TaN (P-62m, no. 189), gallium impurity atoms dissolved, rich limits set by the pure elements or spontaneous vacancies, ignoring other compounds
functional: PBEsol on r²SCAN geometries
remark: not checked against measurements; may not be converged with the cell's size; this route is in doubt
equilibrium interstitial diffusion activation energy Q in the Ta-rich limit, measured from its lowest-energy site: 7.56 eV
equilibrium interstitial diffusion activation energy Q in the N-rich limit, measured from its lowest-energy site: 10.25 eV

TiSi (Pnma, no. 62), manganese impurity atoms dissolved, rich limits set by the pure elements or spontaneous vacancies, ignoring other compounds
functional: optB86b-vdW on r²SCAN geometries
remark: not checked against measurements
equilibrium interstitial diffusion activation energy Q in the Ti-rich limit, measured from its lowest-energy site: 3.53 eV
equilibrium interstitial diffusion activation energy Q in the Si-rich limit, measured from its lowest-energy site: 3.64 eV

Mo2C (Pbcn, no. 60), silicon impurity atoms dissolved, rich limits set by the pure elements or spontaneous vacancies, ignoring other compounds
functional: r²SCAN
remark: not checked against measurements
equilibrium interstitial diffusion activation energy Q in the Mo-rich limit, measured from its lowest-energy site: 3.15 eV
equilibrium interstitial diffusion activation energy Q in the C-rich limit, measured from its lowest-energy site: 3.40 eV